* amorphous InGaZnO4 of low density (5.53 g/cm³), O atom (bonded to 1 In, 1 Ga and 1 Zn; 3.65 Å from the defect) at an O vacancy (charge +2; the missing O was bonded to 1 Ga and 2 Zn; nearest metals Zn at 2.3 Å, Ga at 2.3 Å, Ga at 3.0 Å, Zn at 3.2 Å and Ga at 3.8 Å): LAK on r2SCAN geometries (remark: such values missed their lab check; a learned potential made the glass; includes a lasting rearrangement of the glass) nuclear quadrupole coupling constant C_Q of ¹⁷O 3.50 MHz